First-principles data

r²SCAN+rVV10 run on Ta(NtBu)(NEt2)3 adsorbed on Si(111), with one Cl on each top Si atom, undissociated, 0.65 molecules/nm² (remark: the gap nearly closes, so it's sensitive to the cell and method) finished: minimum non-bonding separation of adsorbate H from surface Cl = 2.72 Å, largest change in Ta–N bond distance upon adsorption = -0.012 Å